Calculated properties

Within RPBE on r2SCAN geometries, solute W atoms in orthorhombic IrSi [Pnma, orthorhombic] (rich limits set by the pure elements or spontaneous vacancies, ignoring other compounds) (remark: the same calculation in r2SCAN missed its lab check; this route is in doubt) is found to have a Q (V_Ir mechanism, equilibrium, Ir-rich, from the most stable site) of 5.24 eV and an equilibrium activation energy Q for diffusion via Ir vacancies in the Si-rich limit, measured from its lowest-energy site of 3.22 eV. Dissolved Ge in IrO2 [P42/mnm] (rich limits set by the pure elements or spontaneous vacancies, ignoring other compounds) was studied in r2SCAN (remark: this method missed its lab check), where its Q (V_Ir mechanism, equilibrium, Ir-rich, from the most stable site) equals 8.77 eV and its equilibrium activation energy Q for diffusion via Ir vacancies in the O-rich limit, measured from its lowest-energy site equals 5.91 eV.